Calculated properties

| formula | symmetry | case | method | remark | phonon-scattering resonance frequency f_res [THz] |
|---|---|---|---|---|---|
| 3C-SiC | F-43m | Sr on C's site, charge +4 | HSE06 (partly with r2SCAN force constants) + T-matrix | not checked against measurements; the defect's scattering is probably a little low; a weak resonance can come from the cell's size; from a small supercell, whose images affect the defect strongly; rough, as an atom is too loosely held to be harmonic | 1.3 |
| C | Fd-3m | Zn on C's site, charge -2 | PBEsol (partly with r2SCAN force constants) + T-matrix | not checked against measurements; from a small supercell, whose images affect the defect strongly | 7.9 |